DFT results

compound & space group & system & theory & remark & result \\
\hline
HfSiO$_{4}$ (hafnium orthosilicate) & I4$_{1}$/amd & Hf vacancy defect neighboring F on the O site (Vac$_{Hf}$–F$_{O}$), net charge -3 e & r2SCAN & such values missed their lab check, which had only other elements; the frozen core may make Hf's shifts 10 to 20% too large & defect-induced change in the 4f binding energy of one hafnium atom 2.9 Å from the center of the defect (initial-state model, relative to the perfect crystal) -0.76 eV \\
m-hafnium dioxide & - & Zr on the Hf site neighboring Mg on the Hf site (Zr$_{Hf}$–Mg$_{Hf}$), net charge 0 e & r2SCAN & such values missed their lab check, which had only other elements & defect-induced change in the 4f binding energy of one hafnium atom 3.2 Å from the center of the defect (initial-state model, relative to the perfect crystal) -0.19 eV; defect-induced change in the 4f binding energy of one hafnium atom 4.3 Å from the center of the defect (initial-state model, relative to the perfect crystal) -0.15 eV \\